BiScO4 (P-421m) by r²SCAN+rVV10 => formation energy per atom -2.19 eV per atom
beta-NaVO3 (Pnma) by r²SCAN+rVV10 => formation energy per atom -2.51 eV per atom [measured: NaVO3 (C2/c): formation enthalpy -2.379 eV/atom (298 K)]
ScIn6Se2S6 (Fm-3m) by DFT (r2SCAN) => formation energy per atom -0.82 eV per atom
BaFe2N2 (Pmmn) by DFT (r2SCAN) => formation energy per atom -0.32 eV per atom
HgCdZn (C2/c) by r²SCAN+rVV10 => formation energy per atom 0.03 eV per atom
Zn5Ga12O2N14 (Imm2) by HSEsol => formation energy per atom -0.59 eV per atom
HgAl2Se2 (R-3m) by r²SCAN+rVV10 => formation energy per atom -0.59 eV per atom
YScNi2Sb2 (P-4m2) by DFT (r2SCAN) => formation energy per atom -0.97 eV per atom
Ti3O (R-3c) by DFT (r2SCAN) => formation energy per atom -1.52 eV per atom
FeBe7GaB (R-3m) by DFT (PBEsol) => formation energy per atom 0.12 eV per atom
ScInSeS (R3m) by HSE06+D3 => formation energy per atom -1.43 eV per atom
Ge2SbO6 (P42/mnm) by r²SCAN+rVV10 => formation energy per atom -1.61 eV per atom
Sr3LaAgMn2O9 (Cc) by r²SCAN+U => formation energy per atom -2.56 eV per atom
Nb2MoSe (P4/nmm) by DFT (r2SCAN) => formation energy per atom -0.43 eV per atom
BaGaON (Cmce) by DFT (r2SCAN) => formation energy per atom -1.53 eV per atom
ordered Ba0.5Ca0.5N2 (C2/m) by DFT-LDA => formation energy per atom -0.84 eV per atom
WOs3B8 (P63/mmc) by DFT (r2SCAN) => formation energy per atom -0.32 eV per atom
Bi2FeCrO6 (Pc) by r²SCAN+U => formation energy per atom -1.69 eV per atom
BIBO (BiB3O6) by hybrid DFT (HSE06) => formation energy per atom -2.21 eV per atom
BaAg3Au2 (P6/mmm) by DFT (r2SCAN) => formation energy per atom -0.35 eV per atom
Y3InN4 (I4/mmm) by DFT (r2SCAN) => formation energy per atom -1.43 eV per atom
InAl2F9 (P321) by DFT (r2SCAN) => formation energy per atom -3.49 eV per atom
Mg3Zr9C2N10 (P-3m1) by DFT (r2SCAN) => formation energy per atom -1.67 eV per atom
ZrPdPt2 (P4/mmm) by DFT (r2SCAN) => formation energy per atom -1.04 eV per atom
As3Te4 (R-3m) by vdW-DF-cx => formation energy per atom 0.03 eV per atom
V2B2N2(BF4)F3 (P312) by r²SCAN+U+rVV10 => formation energy per atom -2.52 eV per atom
TiWN2 (P-6m2) by DFT (r2SCAN) => formation energy per atom -1.16 eV per atom
Zn2Ge3O8 (P4332) by DFT (r2SCAN) => formation energy per atom -1.78 eV per atom
PdPtHg2 (I4/mmm) by DFT (r2SCAN) => formation energy per atom -0.13 eV per atom
MgGeSe3 (Pm) by r²SCAN+rVV10 => formation energy per atom -0.72 eV per atom
ZnGa2SnN4 (I-4) by hybrid DFT (HSE06) => formation energy per atom -0.25 eV per atom
In2C3Te3 (P-3m1) by r²SCAN+rVV10 => formation energy per atom -0.23 eV per atom